Computed values

compound; symmetry; case; theory; remark; result
F₂O₃Te₂; No. 2; O vacancy, Wyck. 2i, x/a = 0.39, y/b = 0.15, z/c = 0.07; r²SCAN+rVV10 with HSE06 band edges; further charges may be stable; "charge-state transition level (+2/0) referenced to the VBM 2.22 eV; charge-state transition level (+2/0) under the CBM 2.44 eV; charge-state transition level (0/-2) referenced to the VBM 3.34 eV; charge-state transition level (0/-2) under the CBM 1.32 eV"
O₇TaY₃; No. 20; Gd-for-Y substitution, 4a site at (-0.03, 0, 0); r²SCAN with HSE06 band edges; "Its formation energy is below zero at every Fermi level, so either the crystal takes up this defect in bulk, or a competing phase that would limit it isn't listed, or that is only the error of Gd's chemical potential; 4f levels left out"; "charge-state transition level (0/-2) referenced to the VBM 4.26 eV; charge-state transition level (0/-2) under the CBM 0.89 eV"